First-principles data

Compound, Symmetry, Case, Theory, Remark, E_vac − E_F [eV]
tetragonal Fe7Si, I4/mmm, "(100) face, 9.8 Å slab", HSE06 hybrid DFT, doubtful, 4.80
orthorhombic CMoN2Nb3, Immm, "(100) face, 10.9 Å slab", MVS, -, 3.32
rhombohedral PtRu6, R-3m, "(11-20) face, 5.4 Å slab", optB88-vdW, -, 5.09
L12 MgPt3, -, "(111) face, 11.3 Å slab", DFT-LDA, -, 5.16